vdW-DF2 run on PdRu6Nb5 in Immm, #71 (remark: doubtful: it includes the strain energy of another functional's geometry) finished: enthalpy of formation = -0.2 eV/atom
HSE06 run on Cu4Ti3Ge2 in P-62m, #189 (remark: doubtful: it includes the strain energy of another functional's geometry) finished: enthalpy of formation = -0.3 eV/atom
HSE06 run on Ni4Co3Fe3 in P3m1, #156 finished: enthalpy of formation = 0.0 eV/atom
BEEF-vdW run on ordered Sn0.5Ge0.5As2Te4 in C2/m, #12 finished: enthalpy of formation = 0.0 eV/atom
GAM run on Mo2Ba3O9 in R-3c, #167 (remark: doubtful: it includes the strain energy of another functional's geometry) finished: enthalpy of formation = -2.2 eV/atom
r2SCAN+SOC run on ordered In0.75Ga0.25P0.75Sb0.25 in Amm2, #38 (remark: doubtful: it includes the strain energy of another functional's geometry) finished: enthalpy of formation = -0.3 eV/atom
BLYP run on ordered Ta0.5Nb1.5NiSi2 in Cm, #8 (remark: doubtful: it includes the strain energy of another functional's geometry) finished: enthalpy of formation = -0.4 eV/atom
SevenNet-0 (machine-learned potential) run on MnPt4CoNi3 in Imm2 finished: enthalpy of formation = -0.1 eV/atom
optB88-vdW run on AgCuAlGaSe4 in Pm (remark: doubtful: it includes the strain energy of another functional's geometry) finished: enthalpy of formation = -0.5 eV/atom
SG4 run on Y2ScCu3 in P4/mmm (remark: doubtful: it includes the strain energy of another functional's geometry) finished: enthalpy of formation = -0.2 eV/atom
r²SCAN run on W4Pt4AgAu3 in I4mm finished: enthalpy of formation = -0.1 eV/atom
PET-MAD-S 1.6 (machine-learned potential) run on V3Rh2Pt in P4/mmm finished: enthalpy of formation = -0.5 eV/atom
LDA run on GaNbTiC in P63mc, #186 finished: enthalpy of formation = -0.8 eV/atom
r²SCAN run on CsHg2TlSe4 in I222 finished: enthalpy of formation = -0.5 eV/atom
HSE06 run on Ir5Fe in Cm, #8 (remark: doubtful: it includes the strain energy of another functional's geometry) finished: enthalpy of formation = -0.1 eV/atom
PBEsol run on ordered Cs0.5Rb0.5SrCl3 in Cmmm, #65 finished: enthalpy of formation = -2.3 eV/atom
optPBE-vdW run on NbWCo10Pt2Al2 in Imm2 (remark: doubtful: it includes the strain energy of another functional's geometry) finished: enthalpy of formation = -0.2 eV/atom
PET-OMat-S (machine-learned potential) run on TaNb3Ir2Al6 in P3m1 finished: enthalpy of formation = -0.6 eV/atom
HSE06 run on AgKCO3 in Ibca, #73 finished: enthalpy of formation = -1.4 eV/atom
LDA run on Ag4Mg6Ba in P-6m2, #187 (remark: doubtful: it includes the strain energy of another functional's geometry) finished: enthalpy of formation = -0.2 eV/atom
r²SCAN run on RbCsAs3 in Fmmm, #69 finished: enthalpy of formation = -0.6 eV/atom
HSE06 run on Zr3CuN in Cmcm finished: enthalpy of formation = -0.9 eV/atom
PBEsol run on ScAgTe2O8 in Cmmm finished: enthalpy of formation = -1.4 eV/atom
HSE06 run on V5Al in Cmmm (remark: doubtful: it includes the strain energy of another functional's geometry) finished: enthalpy of formation = -0.2 eV/atom
rev-vdW-DF2 run on Nb2TiN3 in P-6m2, #187 (remark: doubtful: it includes the strain energy of another functional's geometry) finished: enthalpy of formation = -1.5 eV/atom
HSE06 run on ordered Zr0.5Ti1.5Mn in P4/mmm, #123 finished: enthalpy of formation = 0.3 eV/atom
r²SCAN run on Cd2Si2Sb3As in C2 finished: enthalpy of formation = 0.0 eV/atom
SevenNet-l3i5 (machine-learned potential) run on PdCaF5 in C2/c, #15 finished: enthalpy of formation = -2.5 eV/atom
HSE06 run on ordered Al0.625In0.375Sb0.5As0.5 in Cm, #8 finished: enthalpy of formation = -0.2 eV/atom
LDA run on Ti4C3S in P63/mmc, #194 (remark: doubtful: it includes the strain energy of another functional's geometry) finished: enthalpy of formation = -1.2 eV/atom
PBEsol run on Mo3Ta4 in R-3m, #166 finished: enthalpy of formation = -0.2 eV/atom
LDA run on CoMoSi in F-43m, #216 (remark: doubtful: it includes the strain energy of another functional's geometry) finished: enthalpy of formation = -0.3 eV/atom